{"formula": "WMo", "sg": "No. 65", "case": "(010)-oriented surface, 13.5 Å film", "xc": "DFT-PBE", "mean nearest-neighbour distance [angstrom]": 2.694, "slab thickness d between the centres of the outermost atoms [angstrom]": 11.07, "smallest interatomic separation [angstrom]": 2.658}
{"formula": "Sn2Ge2AsS2Cl", "sg": "No. 6", "xc": "rev-vdW-DF2", "D_calc [g/cm3]": 4.763, "mean nearest-neighbour distance [angstrom]": 2.500, "unit-cell edge length a [angstrom]": 4.478, "unit-cell parameter b [angstrom]": 3.943, "unit-cell parameter c [angstrom]": 11.00, "interaxial angle β in the conventional cell [deg]": 90.22}
{"formula": "Bi2S3 (bismuth sulfide)", "case": "Sb-on-S substitution (3-fold site) in a sheet, 1 in 18", "xc": "DFT-PBEsol", "remark": "doubtful", "E_vac − E_VBM [eV]": 5.53}
{"formula": "CoNiF4", "sg": "No. 65", "xc": "CHGNet 0.3.0 (machine-learned potential)", "remark": "without LO-TO splitting", "highest-frequency Γ mode without LO–TO splitting [1/cm]": 393}